When the removal of one surface atom as SiH4(g) on Si(111), with one H on each top Si atom, after adsorbing 1.7 H per nm² (1.15 nm² cell) is calculated with rev-vdW-DF2//r2SCAN+rVV10 (remark: not checked against measurements; a rebuilt layer, which a real surface needn't reach; an upper bound), the E_removal (easiest site found, any ligands from the surface) is 3.37 eV.